Crystal; Case; Functional; Remark; Result
W on Ga's site near the interface of amorphous Al2O3 on β-Ga2O3(-201); 0.3 Å on the β-Ga2O3 side of interface 1; HISS; "one site in one model; one charge is only metastable"; (+1/0) trap energy level above the β-Ga2O3 valence band (ET − EV) 5.58 eV
near-interface V_O–H defect in the a-SiO2/β-Ga2O3(-201) stack; 1.0 Å on the β-Ga2O3 side of interface 1; TASK; "one site in one model; the passivant doesn't stay bonded at the defect; its depth differs with its charge; the same calculation in HSE06 missed its lab check"; (+1/-1) trap energy level above the β-Ga2O3 valence band (ET − EV) 3.94 eV